{"compound": "tungsten diselenide", "system": "atomically thin sheet", "method": "GFN1-xTB (tight binding)", "hole effective mass m_h* harmonically averaged over directions [m₀]": 0.810, "in-plane ⟨Y_2D⟩ [N/m]": 106.7}
{"compound": "CdInAlO4", "space_group": "R3m", "system": "-2% uniaxial strain along [11-20]", "method": "DFT (PBEsol)", "a [Å]": 3.325, "c [Å]": 27.14, "density [g/cm3]": 6.192, "average nearest-neighbour interatomic distance [Å]": 1.994, "smallest first-neighbour distance of aluminum [Å]": 1.847, "longest Al bond length in the first coordination shell [Å]": 1.920}
{"compound": "Nb2 O10 Ta1 V1", "space_group": "Pm, monoclinic", "system": "-0.75% uniaxial strain along [100]", "method": "r²SCAN+D3(BJ)", "computed minimum direct energy gap [eV]": 2.483}
{"compound": "Au1 In4", "space_group": "Ccce, orthorhombic", "system": "-1% biaxial strain in the (010) plane", "method": "SCAN", "density of states within about 0.2 eV of the Fermi energy [states/eV per atom]": 0.376}
{"compound": "Al", "space_group": "Fm-3m", "lab value": "bulk modulus = 75 GPa (pure, soft)", "method": "DFT-LDA", "bulk modulus B [GPa]": 84}
{"compound": "Cu1 Mn1 O7 P2", "space_group": "P2₁, monoclinic", "method": "PBE+U", "mean atomic volume [Å^3/atom]": 13.1}
{"compound": "MgHgV3O8", "space_group": "P63mc", "method": "PBE+U", "net magnetization [μB per atom]": 0.23}
{"compound": "Fe1 Li2 Mn1 O4", "space_group": "P2, monoclinic", "system": "+0.75% uniaxial strain along [010]", "method": "optB88-vdW", "net magnetization [μB per atom]": 0.00}
{"compound": "ferroelectric LN", "space_group": "R3c, rhombohedral", "system": "+0.75% biaxial strain in the (0001) plane", "method": "RPBE", "hole effective mass m_h* harmonically averaged over directions [m₀]": 2.268, "strain energy per atom [meV atom⁻¹]": 0.546, "average in-plane stress (σ_xx + σ_yy)/2 (tensile > 0) [GPa]": 1.351}
{"compound": "ordered Sn₀.₅Si₁.₅GeC", "space_group": "Pm, monoclinic", "system": "+1.6% biaxial strain in the (010) plane, other dimensions held", "method": "GFN1-xTB (tight binding)", "density of states within about 0.2 eV of the Fermi energy [states/eV per atom]": 0.042, "strain energy per atom [meV atom⁻¹]": 7.142, "average in-plane stress (σ_xx + σ_yy)/2 (tensile > 0) [GPa]": 4.044}
{"compound": "hexagonal Fe₃Sn", "system": "spins alternating (0001) planes", "method": "revPBE", "computed bandgap energy [eV]": 0.00}
{"compound": "Al2 Bi1 La1 O6", "space_group": "R32, rhombohedral", "system": "-4.5% biaxial strain in the (0001) plane", "method": "DFT (PBE)", "mean atomic volume [Å^3/atom]": 10.4}
{"compound": "chromium mononitride", "space_group": "P6₃/mmc, hexagonal", "lab value": "CrN (fcc, Fm-3m): density = 6.14 g/cm³", "method": "DFT (PBE)", "remark": "doubtful", "density [g/cm3]": 6.752, "average nearest-neighbour interatomic distance [Å]": 2.020, "a [Å]": 2.701, "c [Å]": 5.138, "avg. NN distance at the Cr site (6 neighbors) [Å]": 2.020}
{"compound": "lanthanum yttrium oxide", "space_group": "P3m1, trigonal", "system": "+1.5% uniaxial strain along [0001], other dimensions held", "method": "SCAN", "hole effective mass m_h* harmonically averaged over directions [m₀]": 1.201, "strain energy per atom [meV atom⁻¹]": 1.301, "axial stress under uniaxial loading (tensile positive) [GPa]": 2.282}
{"compound": "Bi2 Ca1 O6 Sn1", "space_group": "R-3, rhombohedral", "method": "DFT (PBE)", "remark": "doubtful", "hole effective mass m_h* harmonically averaged over directions [m₀]": 4.674}
{"compound": "ordered Mg₀.₅Zn₀.₅S₀.₆₂₅Se₀.₃₇₅", "space_group": "R3m, rhombohedral", "method": "DFT (PBEsol)", "formation enthalpy [eV per atom]": -1.02}
{"compound": "O7 Sc1 Si2 Y1", "space_group": "C2, monoclinic", "method": "MS2", "computed minimum direct energy gap [eV]": 5.358}
{"compound": "Cs1 F6 Rb1 Zr1", "space_group": "P-3m1, trigonal", "system": "P-3m1 order with 100% unlike pairs", "method": "DFT (PBEsol)", "formation enthalpy [eV per atom]": -3.43}
{"compound": "simple cubic bismuth", "lab value": "Bi (phase not stated): band gap = 0.8 eV (monolayer, planar honeycomb bonded to SiC(0001), topologically nontrivial gap)", "method": "PBE+D3(BJ)", "computed bandgap energy [eV]": 0.00}
{"compound": "Al1 In2 N4 Y1", "space_group": "P1, triclinic", "method": "DFT (PBEsol)", "remark": "doubtful: it relaxed to a cell whose proportions differ from the given one's by over 8%", "mean atomic volume [Å^3/atom]": 14.6}
{"compound": "Pb2ZrTiO6", "space_group": "I4mm", "system": "+0.75% biaxial strain in the (001) plane", "method": "DFT (PBEsol)", "a [Å]": 5.711, "c [Å]": 8.221, "density [g/cm3]": 8.044, "average nearest-neighbour interatomic distance [Å]": 2.058, "smallest first-neighbour distance of zirconium [Å]": 1.953, "longest Zr bond length in the first coordination shell [Å]": 2.296}
{"compound": "ordered Hg₀.₅Zn₀.₅S₀.₈₇₅Se₀.₁₂₅", "space_group": "P3m1, trigonal", "system": "-4.5% uniaxial strain along [0001]", "method": "Stillinger-Weber (force field)", "remark": "without LO-TO splitting", "highest Γ-point phonon frequency [cm^-1]": 498}
{"compound": "ordered K₀.₅Li₀.₅HTe", "space_group": "Pm, monoclinic", "system": "+1.6% uniaxial strain along [001]", "method": "DFT (PBE)", "electron effective mass m* [m₀]": 0.53}
{"compound": "C2 Si1 W1", "space_group": "P3m1, trigonal", "method": "DFT (PBE)", "density of states within about 0.2 eV of the Fermi energy [states/eV per atom]": 0.349}
{"compound": "aluminium oxide", "space_group": "R3m, rhombohedral", "lab value": "Al2O3 (corundum, R-3c): size of the birefringence = 0.008 (single crystal, visible)", "method": "DFT (PBE)", "remark": "doubtful", "signed birefringence (n_ε − n_ω)": -0.033}
{"compound": "N1 S1 Ta2", "space_group": "Amm2, orthorhombic", "system": "+1.2% uniaxial strain along [010]", "method": "DFT (PBEsol)", "density of states within about 0.4 eV of the Fermi energy [states/eV per atom]": 0.445, "strain energy per atom [meV atom⁻¹]": 1.306, "axial stress under uniaxial loading (tensile positive) [GPa]": 2.605}
{"compound": "Ag1 Ni4 Pd1 Sn2", "space_group": "R3m, rhombohedral", "method": "PET-OMat-S (machine-learned potential)", "c11 [GPa]": 199.2, "c12 [GPa]": 129.5, "c13 [GPa]": 102.3, "c33 [GPa]": 220.2, "c44 [GPa]": 10.66}
{"compound": "AuCuPtSn", "space_group": "F-43m", "method": "DFT (PBE)", "mean atomic volume [Å^3/atom]": 16.9}
{"compound": "ordered Sn₀.₅Ge₀.₅", "space_group": "R-3m, rhombohedral", "system": "+3% biaxial strain in the (0001) plane", "method": "r2SCAN meta-GGA", "mean atomic volume [Å^3/atom]": 30.4}
{"compound": "C1 Nb1 Ta1", "space_group": "P3m1, trigonal", "system": "-0.75% biaxial strain in the (0001) plane", "method": "r2SCAN meta-GGA", "density of states within about 0.2 eV of the Fermi energy [states/eV per atom]": 0.247}
{"compound": "WMoO6", "space_group": "P4cc", "method": "DFT (PBE)", "computed bandgap energy [eV]": 0.74}
{"compound": "Br1 F1 K1 Rb1", "space_group": "Pmmm, orthorhombic", "system": "at 1 GPa", "method": "DFT (PBEsol)", "a [Å]": 3.744, "lattice constant b [Å]": 4.900, "c [Å]": 5.531, "density [g/cm3]": 3.657, "average nearest-neighbour interatomic distance [Å]": 3.083, "smallest first-neighbour distance of potassium [Å]": 3.083}